- an adatom of O on free-standing monolayer WSe2 (2H) under 4% biaxial tension: rev-vdW-DF2 (remark: the same atoms are lower as another defect; not checked against measurements) E_f(q = 0), O2 gas reference 0.26 eV